With rev-vdW-DF2, we obtain for methane (CH4) (I-43m, #217) (remark: doubtful: two programs disagree under rev-vdW-DF2) a calculated E_g (direct) of 7.582 eV.

Calculations on Zn4AsPN6 (Cm, #8) (+2% biaxial strain in the (010) plane) with PBEsol+D3(BJ) yield a calculated E_g (direct) of 2.243 eV.

With DFT-HSE06, we obtain for Au3C (R-3m, #166) an enthalpy of formation of 0.9 eV/atom.

With SevenNet-0 (machine-learned potential), we obtain for GaRh2Mn (Fm-3m, #225) an enthalpy of formation of -0.5 eV/atom.

With DFT-PBEsol, we obtain for L12 AgPt3 (Pm-3m, #221) (remark: without LO-TO splitting) a top zone-centre optical mode of 205 cm⁻¹.

Calculations on SnIrCa (P4/nmm, #129) (+3% biaxial strain in the (001) plane) with DFT-r2SCAN yield a length of lattice vector a of 4.557 Å, a lattice parameter c of 6.947 Å, a D_calc of 8.081 g cm⁻³, a mean nearest-neighbour distance of 2.842 Å, a shortest Ir nearest-neighbour distance of 2.718 Å and a first-shell Ir bond distance (max.) of 2.718 Å.

Calculations on 2H-silicon carbide (P6_3mc, #186) (+6.75% shear strain between [11-20] and [1-100]) with DFT-r2SCAN yield a mean nearest-neighbour distance of 1.862 Å, a shortest Si nearest-neighbour distance of 1.862 Å and a first-shell Si bond distance (max.) of 1.908 Å.

With DFT-r2SCAN, we obtain for PtVGe (P2_1/m, #11) (+4.5% biaxial strain in the (100) plane, other dimensions held) a lowest zone-center optical phonon frequency (negative if imaginary) of 67.72 cm⁻¹.

Calculations on AlGd3C (Pm-3m, #221) (-2.4% biaxial strain in the (001) plane) with SevenNet-0 (machine-learned potential) (remark: without LO-TO splitting) yield a top zone-centre optical mode of 465 cm⁻¹.

With PBE0-1/3+SOC, we obtain for rubidium iodate (RbIO3) (Pmn2_1, #31) (remark: without LO-TO splitting) a top zone-centre optical mode of 854 cm⁻¹.

With PET-OMAD-S (machine-learned potential), we obtain for K2AlGaSe4 (I-4) an enthalpy of formation of -1.0 eV/atom.

With DFT (LDA), we obtain for Li2KAs (R3m, #160) a calculated band-gap energy of 0.2 eV.